AcRu₂Ge₂ (actinium ruthenium germanide) [Fddd], (111) face by r2SCAN → work function 3.02 eV
FeCr₃N₄ (iron chromium nitride) [P4/mmm] by r2SCAN → magnetic moment 0.00 Bohr magnetons per atom
W3O8(SO4) [P1] by HSE06+D3 → calculated VBM–CBM gap 2.68 eV
VNi5 [P2/m], (201) surface by r2SCAN → work function 4.92 eV
Mg₆PdO₈ (magnesium palladium oxide) [Fm3̄m] by r2SCAN → magnetic moment 0.00 Bohr magnetons per atom
Na₂Ba₂O₃ (sodium barium oxide) [P6₃/mmc] by r²SCAN+rVV10 → volume 17.8 A^3/atom
NdNi₂Si₂ (neodymium nickel silicide) [I4/mmm], (103) face by RPBE (remark: on (103), nearest to Si) → dissociative adsorption barrier of gas-phase N₂ (RPBE) 1.41 eV, RPBE activation energy for N₂* dissociation 1.71 eV, E_TS for N₂ dissociation in RPBE 1.41 eV, RPBE dissociative adsorption energy of N₂ (adjacent fragments) -0.24 eV
La2Gd4O9 [C2/m] by r2SCAN → magnetic moment 0.00 Bohr magnetons per atom
Sc2Pt2SnTe [P-4m2], (103) surface by r²SCAN+rVV10 (remark: may be polar) → surface energy 1.52 J m-2
Sr₂Ca₂Be₃(SO₄)F₁₂ [P4̄m2] by r²SCAN+rVV10 → formation enthalpy -3.55 eV/atom
CdSnSbP [Cc], (101̄) face by r²SCAN+rVV10 → surface energy 0.59 J m-2
BaSr₂Ge₄Se [I4/mcm] by HSE06 → calculated direct gap E_g^dir 0.88 eV, calculated E_g^SOC 0.88 eV
copper peroxide (CuO₂) [P2₁/c], (100) face by r²SCAN+U+rVV10 → surface energy 0.47 J m-2
Re4CN [P-6m2], (0001) surface by PBEsol → work function 5.81 eV
NaTlF₄ (sodium thallium fluoride) [I4₁/amd] by r²SCAN+rVV10 → volume 12.7 A^3/atom
Ge11As9 [Pnnm] by r2SCAN → formation enthalpy -0.03 eV/atom
LaPd₅Te₂ (lanthanum palladium telluride) [I4/mmm] by r2SCAN → volume 21.3 A^3/atom
intermetallic ScAg₃Hg₂ [P2₁/m], (101̄) face by r2SCAN → work function 4.26 eV
PbV₂O₇ (lead vanadium oxide) [P6₃/m] by r²SCAN+U → volume 17.6 A^3/atom
YPb₂Ge (yttrium lead germanide) [Cmcm] by r2SCAN → magnetic moment 0.00 Bohr magnetons per atom
HgZn₆O₇ (mercury zinc oxide) [P6₃] by r²SCAN+rVV10 → bulk modulus B 144 GPa
Na₂AlWO₅F [Imma] by r2SCAN → calculated VBM–CBM gap 2.93 eV
intermetallic Ba₂Zr₂Al₇Bi [P3̄m1] by PBEsol → magnetic moment 0.00 Bohr magnetons per atom
Sr₈GeSi₇P₁₆ [I4̄] by r2SCAN → volume 23.1 A^3/atom